Simulation summary

| Formula | Symmetry | Case | Method | Remark | Result | experiment |
|---|---|---|---|---|---|---|
| SnGeS$_4$ | - | 2D form | PBE+D3+SOC | - | ionization energy 6.46 eV | - |
| Cu2GaAlO4 | P-3m1 | neutral Ga vacancy, 32-atom cell | DFT-PBEsol | - | mean outward relaxation of the nearest neighbours around the defect 0.110 Å; maximum host-atom displacement 0.128 Å | - |
| Zr$_3$Si$_2$ | - | (100) slab, t ≈ 11 Å, outermost Si atoms replaced with As | DFT-r2SCAN | - | E$_{vac}$ − E$_F$ 3.72 eV | - |
| Si2N2O | Cmc21 | - | HSE06@PBE | - | computed minimum vertical band gap 6.605 eV | - |
| GaAl$_3$O$_6$ | No. 146 | neutral $\mathrm{v_{Ga}}$ center, 40-site supercell | PBE+D3 | - | net spin magnetization integrated over the cell 3 Bohr magnetons; largest local spin magnetic moment μ$_{spin}$ 0.297 Bohr magnetons | - |
| Sc$_3$InO$_6$ | No. 7 | - | DFT-HSE06 | - | computed band-gap energy 5.44 eV | - |
| RhCuAl$_4$ (100) surface | No. 97 | film thickness 9.0 Å | DFT-PBE | - | E$_{vac}$ − E$_F$ 4.34 eV | - |
| lithium sulphide (Li$_2$S) | No. 139 | (001) biaxial strain, ε$_∥$ = -1% | HSE06+D3(BJ) | - | computed widest gap in the density of states around E$_F$ 4.273 eV; computed E$_{LUMO}$ − E$_{HOMO}$ 4.273 eV | - |
| TaGaAs (001) surface | No. 5 | film thickness 4.5 Å | DFT (LDA) | doubtful: it includes the strain energy of another functional's geometry | surface energy σ 1.62 J/m2 | - |
| AlNbTe$_4$ | No. 10 | - | PBE+D3(BJ) | - | density of electronic states g(E) within roughly 0.2 eV on either side of the Fermi level 0.416 states/eV per atom | - |
| Cd$_4$S$_3$Te | No. 156 | - | DFT-HSE06 | - | computed widest gap in the density of states around E$_F$ 0.710 eV; computed E$_{LUMO}$ − E$_{HOMO}$ 0.710 eV | - |
| Sn3PtSe8 | P-3m1 | - | rev-vdW-DF2 | - | enthalpy of formation -0.35 eV/atom | - |
| 2H-carborundum (10$\bar{1}$0) surface | No. 186 | 13.4 Å thick hydrogen-passivated film | HSE06@PBE | - | computed band-gap energy 3.60 eV | bulk SiC (2H, P63mc): band gap 3.3 eV (indirect) |
| HfZr$_2$Ti$_2$N$_5$ | No. 12 | $\mathrm{Ta_{Zr}}$ center, 25% Ta-doped | DFT-PBEsol | - | lattice constant a 10.33 Å; unit cell dimension b 3.112 Å; c lattice constant 7.617 Å; average of the 6 shortest interatomic distances from the doping site 2.195 Å; relative variation of the volume per atom -1.291 % | - |
| hexagonal gallium(III) nitride | - | $\mathrm{Sb_{Ga}}$ center, +0.75% biaxial strain in the (0001) plane, 1/18 doping | PET-OMat-S (machine-learned potential) | - | ΔE$_{sub}$ 4.14 eV | - |
| rock-salt hafnium monocarbide | - | $\mathrm{B_{C}}$ center, site fraction 1/16 | MACE-MPA-0 (machine-learned potential) | - | ΔE$_{sub}$ 1.55 eV | - |